First-principles data

antipolar orthorhombic (Pbca) ZrO2 with Ge on 6.25% of the cation sites (clamped to the polar phase's (111) plane at +3% biaxial strain, in its own lowest orientation, one quasi-random Zr30Ge2O64 cell) was studied in r2SCAN+rVV10 (remark: not checked against measurements), where its relative energy ΔE (vs. monoclinic film) equals 82.7 meV per formula unit.